Simulation summary

- CuMoO4-III in P-1, -3% biaxial strain in the (010) plane: HSE12 (remark: not the ground state) magnetization M 0.17 Bohr magnetons per atom
- Cd$_6$ZnS$_2$Se$_5$ in No. 160: r²SCAN a-axis lattice constant 4.231 Å, unit-cell edge length c 72.95 Å, theoretical density 5.279 g/cm3, mean nearest-neighbour (NN) spacing 2.564 Å